## ZrRh (Pnma), (001) surface, ending in Zr over Rh
r2SCAN results
tensile surface stress averaged over directions: 2.5 N/m

## HfTiO4 (P-1), F on O's site, site 2i at 0.22 0.08 0.88
r²SCAN with HSE06 band edges results
emission width at 300 K (hole capture at charge 0): 0.54 eV